Calculated properties

BaCoGeSr (Pm, monoclinic), 1 + 1 superlattice / DFT-PBEsol / electronic density of states near the Fermi level (within about 0.4 eV) 1.064 states/eV per atom
Al2CoIr (P4/mmm, tetragonal), 3 + 3 superlattice / hybrid DFT (HSE06) / electronic density of states near the Fermi level (within about 0.4 eV) 0.192 states/eV per atom / degree of spin polarisation around EF 13.22 % / max. atomic spin moment ms 0.988 μB
AgAl (P21/m, monoclinic) / r2SCAN-L / electronic density of states near the Fermi level (within about 0.4 eV) 0.240 states/eV per atom
BiIn (P4/nmm, tetragonal) / hybrid DFT (HSE06) / electronic density of states near the Fermi level (within about 0.4 eV) 0.271 states/eV per atom